{"formula": "a-SiO2, surface OH number density = 4.1 per nm²", "case": "etch step (*O)SiF3 + HF(g) + NH3(g) → *OH + NH3(g) + SiF4(g) (HF breaking the last Si-O back bond, with NH3 as the proton's relay; once the site has reacted with 2 HF), Si site, starting bonds (Å): F 1.57, F 1.57, F 1.57, O 1.59, cell 1.45 nm²", "xc": "HSE06-D3(BJ)//r2SCAN+rVV10", "remark": "r2SCAN+rVV10 missed its lab check on barriers; a higher saddle may lie on the way; a lower path may exist; a structure isn't fully relaxed; one patch of a glass that a learned potential made; one site of one small amorphous model; the saddle covers only a later part of the step; the saddle may be that of another motion; the surface is metastable, as it has a lower form", "transition-state energy (relative to the separated reactants) [eV]": -0.74}